Simulation summary

An O atom (bonded to 1 Al at 1.77 Å and 2 In at 2.02 to 2.15 Å; 3.1 Å from the defect's centre; 2.0 Å into the amorphous InGaZnO4 from the interface) at an O vacancy with added S (charge 0; 1.6 Å into the amorphous InGaZnO4 from the interface) in a stack of amorphous Al<sub>2</sub>O<sub>3</sub> film on amorphous InGaZnO<sub>4</sub> was studied in PBEsol ΔSCF on HSE06 geometries (remark: atoms' shifts narrowly missed their lab check; one small model of the interface), where its O 1s binding energy shift relative to the average inside the defect-free amorphous InGaZnO<sub>4</sub> equals -0.75 eV, its initial-state part of ΔE<sub>B</sub>(O 1s) w.r.t. the mean E<sub>B</sub> of interior sites in amorphous InGaZnO<sub>4</sub> with the defect absent equals -1.24 eV and its final-state relaxation component of the oxygen 1s photoemission shift from the average line inside the amorphous InGaZnO<sub>4</sub> before the defect is introduced equals 0.49 eV.
Within r²SCAN, Al<sub>Ga</sub>-N<sub>i</sub> in wurtzite GaN (charge +3, atom: Ga with 4 N at 1.87 to 2.34 Å, 2.8 Å from the defect) is found to have a QTAIM atomic charge of Ga in the ground state of 1.56 e and a change in Ga Bader charge relative to the perfect crystal of -0.05 e.
Within transition-state theory on r²SCAN+rVV10, the reaction Si-N + HCl → Si-Cl + H-N of one molecule with one Si-N bond in amorphous silicon nitride with excess silicon and 13 at.% incorporated H (SiN:H, simulated as Si<sub>52</sub>N<sub>56</sub>H<sub>16</sub>) (at one 1.76 Å bond selected for its low-energy transition state, attacked Si coordinated to 3 N and 1 Si, leaving N to 3 Si at 106° and 117° to that bond) (remark: not checked against measurements; the glass is a bond-switching model; the highest of 2 saddles; the attacked bond doesn't fully break; no tunnelling or back reaction) is found to have a log10 of the attempt frequency in s⁻¹ at 900 °C, including the zero-point energy factor of 12.5.
Fe on B's site in BN (F-43m) (net spin 4 μB at charge +1 and 5 μB at charge 0, in a metastable form at charge +1) was studied in r²SCAN (remark: a lower electronic state was found; such barriers missed their lab check, and real ones can be far lower), where its hole capture barrier from Marcus theory (initial charge state 0) equals 0.00 eV.
The reaction Al-N + NH3 → Al-NH2 + H-N of one molecule with one Al-N bond in Al<sub>3</sub>O<sub>3</sub>N (amorphous) (reaction at Al having 4 Al–O and 1 Al–N bonds, cleaving a representative 2.04 Å bond to N that is 4-fold coordinated by Al at 108°, 117° and 124° to the cleaved bond) was studied in r²SCAN+rVV10 (remark: this method missed its lab check on reaction energies; a learned potential made the glass; other bonds change too; the search is unsure in glasses with a metal; the molecule splits at another bond first), where its reaction energy relative to the gas-phase molecule and the pristine glass (negative = exothermic) equals 1.79 eV.
Within r²SCAN, an O atom (bonded to 4 Zn; 3.05 Å from the defect) at an O vacancy with one H 2.5 Å away (charge -1; as H on metal; the missing O was bonded to 1 Ga and 3 Zn; the metals nearest to the vacant site are Ga at 1.6 Å, Zn at 1.6 Å, Zn at 1.7 Å, Zn at 2.5 Å and Ga at 3.2 Å) in amorphous ternary oxide containing gallium and zinc in a mole ratio of 1 to 5 (remark: not checked against measurements; a learned potential made the glass; metals trap two of the electrons, and in HSE06 such forms are almost never as stable as charge +1; without the cell's charged background, about 0.2 eV higher per unit of positive charge; with the core hole its sign may differ) is found to have an O 1s binding energy shift in the initial-state approximation, relative to the O mean in the pristine film of 0.11 eV and an initial-state ΔBE(O 1s) vs. the same atom without the defect of 0.17 eV.
NH<sub>2</sub> on Rh(111) precovered with C5HF6O2 (hfac) at 1.3 per nm² (1.57 nm² cell, hfac: hexafluoroacetylacetonate) was studied in RPBE//rev-vdW-DF2 (remark: the same calculation in rev-vdW-DF2 missed its lab check on clean surfaces; the clean surface's cell may differ in width), where its change in E<sub>ads</sub> with respect to the pristine surface (positive = less strongly bound) equals -0.10 eV.
An In atom (neighbours O at 2.03, 2.06, 2.08, 2.11 and 2.36 Å; nearest metal Ga at 3.05 Å) in amorphous In-Ga-Zn oxide (In:Ga:Zn = 1:4:1) (defect-free, quenched sample 3) was studied in r²SCAN ΔSCF (remark: not checked against measurements; a learned potential made the glass), where its In 3d core-level binding energy shift relative to the In average in the defect-free film equals -0.43 eV.
Within r²SCAN-D4//ωB97X-D3(BJ), the prereaction complex for gas-phase formation of RhH(CH<sub>2</sub>CHCH<sub>2</sub>)(CH<sub>3</sub>O)(CO) from Rh(CH<sub>2</sub>CHCH<sub>2</sub>)(CO) and CH<sub>3</sub>OH by oxidative addition (OA) (multiplicity = 1) (remark: not checked against measurements) is found to have an enthalpy change from the free reactants at 298 K of -83.4 kJ mol⁻¹.
gaseous Mo(NH2)4Cl was studied in ωB97M-V//ωB97X-D3(BJ), where its spin multiplicity M of the ground electronic state equals 2.
Within ωB97M-V/C-PCM//B3LYP-D4, Si(CH<sub>3</sub>)(OH)<sub>2</sub>–OSiH<sub>3</sub> + HF (aqueous Si–O cleavage, low-k organosilicate cluster model) (associative pathway, 2 additional explicit waters, etchant concentration 1 mol/L) (remark: this method missed its lab check) is found to have a ΔG of the reactant complex vs. separated reactants (25 °C) of 23.0 kJ mol⁻¹, a ΔG(separated reactants → TS1) for Si-F formation with 2 H transfers at 25 °C of 81.2 kJ mol⁻¹, a ΔG for forming the first intermediate, an adduct, from the separate reactants at 25 °C of 74.8 kJ mol⁻¹, a ΔG‡ of TS2 (2 H transfers) measured from the separated reactants at 25 °C of 77.2 kJ mol⁻¹, a second-intermediate free energy referenced to the free reactants (adduct, 25 °C) of 45.3 kJ mol⁻¹ and a ΔG(separated reactants → product complex) at 25 °C of 16.3 kJ mol⁻¹.
Within transition-state theory with Eckart tunneling on PW6B95-D3(BJ)//ωB97X-D3(BJ), the gas-phase ligand exchange Sc(Me-amd)Cp2 + BH3 → ScHCp2 + BH2N(C(CH3)(NCH3))(CH3) (Me-amd: N,N'-dimethylacetamidinate) (remark: not checked against measurements; the pair may be trapped as a complex) is found to have a log10 of the high-pressure-limit rate constant (cm³ molecule⁻¹ s⁻¹) at 100 °C of -20.8, a log10 of the high-pressure-limit rate constant (cm³ molecule⁻¹ s⁻¹) at 200 °C of -19.5, a log10 of the high-pressure-limit rate constant (cm³ molecule⁻¹ s⁻¹) at 300 °C of -18.6 and a log10 of the high-pressure-limit rate constant (cm³ molecule⁻¹ s⁻¹) at 400 °C of -18.0.